Computed values

r2SCAN run on AlTaOs2(11-22) slab (space group #164) finished: surface formation energy = 3.3 J m-2
r2SCAN+rVV10 run on cesium monoantimonide (space group #19) finished: E_form = -0.6 eV per atom
r2SCAN run on Hg2CuPtPd2(11-20) slab (space group #156) finished: surface formation energy = 1.1 J m-2
HSE06 run on MoV2O8 (space group #12) finished: computed direct band gap = 1.81 eV
r2SCAN+rVV10 run on BiLaO2 (space group #166) finished: net magnetic moment μ = 0.0 μB per atom
r2SCAN run on SmGdCrNiSi4 (space group Pmmn) finished: Young's modulus E = 179 GPa
r2SCAN run on Ca122 (space group #139) finished: ρ = 5.39 g cm⁻³, cohesive energy = 4.01 eV per atom, N(E_F) = 0.109 per eV per atom
r2SCAN+rVV10 run on YSe2F (space group #47) finished: atomic volume = 22 Å3/atom
r2SCAN run on Ta2EuS6 (space group #60) finished: E_form = -1.4 eV per atom
r2SCAN run on WCuKS4(310) slab (space group #82) (remark: may be polar) finished: surface formation energy = 0.2 J m-2
r2SCAN+rVV10 run on germanium carbide (space group #12) finished: E_form = 0.1 eV per atom
r2SCAN+rVV10 run on SnSiO4 (space group #141) finished: net magnetic moment μ = 0.0 μB per atom
r2SCAN+U run on FeBiCaO4 (space group #29) finished: maximum local magnetic moment = 3.87 μB, saturation magnetization = 0.00 T, E(lowest non-FM order) − E(FM) = -170 meV per magnetic atom
r2SCAN run on OsNaSiO5 (space group #15) finished: atomic volume = 12 Å3/atom
r2SCAN run on Y2Si2B (space group Amm2) finished: E_form = -0.7 eV per atom
r2SCAN run on AgCu7Ir8Re8S32 (space group I-42m), (100) surface finished: ionisation energy = 4.8 eV
HSE06+D3 run on S (space group R-3) finished: computed E_g = 3.0 eV; vs experimental value: S (orthorhombic, Fddd): band gap = 2.6 eV
r2SCAN run on VTiTbN4 (space group #19) finished: ρ = 5.80 g cm⁻³, energy relative to competing phases = 121 meV/atom
r2SCAN+rVV10 run on Mn2SiTe4 (space group #115) finished: net magnetic moment μ = 0.0 μB per atom
r2SCAN run on Be32V2Ta7Mg2C26 (space group #123) finished: net magnetic moment μ = 0.0 μB per atom
r2SCAN run on Pt3PaB2 (space group #65) (remark: the magnetic order is undecided) finished: net magnetic moment μ = 0.0 μB per atom
r2SCAN run on Mg5B2 (space group R-3m) finished: ρ = 1.96 g cm⁻³, energy relative to competing phases = 220 meV/atom, cohesive energy = 2.85 eV per atom, N(E_F) = 0.32 per eV per atom
r2SCAN+U run on Ti7YO12 (space group #15) finished: atomic volume = 11 Å3/atom
r2SCAN+rVV10 run on MoBiSbSe5 (space group #1) finished: E_form = -0.4 eV per atom